DFT results

Compound & Space group & System & Functional & Remark & Result \\
\hline
Al₄Sb₃As & P-43m & Pb-for-Al substitution (Pb_Al), alloy with an ordered atomic arrangement & r2SCAN+rVV10 & - & unpaired electrons (charge +1) 0.0; unpaired electrons (charge 0) 1; unpaired electrons (charge -1) 0.0; local moment on the Pb atom (charge 0, in its PAW sphere) 0.08 μB \\
MgZnSe₂ & P-4m2 & P-for-Mg substitution (P_Mg), alloy with an ordered atomic arrangement & r2SCAN+rVV10 & - & unpaired electrons (charge +3) 0.0; unpaired electrons (charge +2) 1; unpaired electrons (charge +1) 0.0; unpaired electrons (charge 0) 1; unpaired electrons (charge -1) 0.0; local moment on the P atom (charge +2, in its PAW sphere) 0.13 μB \\
alpha-germanium selenide & - & interstitial Mn atom (Mnᵢ) & r2SCAN+rVV10 & a lower state may be missing & unpaired electrons (charge +2) 5; unpaired electrons (charge 0) 5; unpaired electrons (charge -1) 4 \\